Q: What does SevenNet-0 (machine-learned potential) give for a (10-11)-oriented surface of rhombohedral Co3Ga2Al2 intermetallic (R-3m) (10.2 Å slab)?
A: The surface energy is 1.73 J/m².

Q: What does PET-MAD-S 1.6 (machine-learned potential) give for the (11-20) surface of BaSr2Mg2In2 (R-3m) (10.4 Å film)?
A: The surface energy is 0.62 J/m².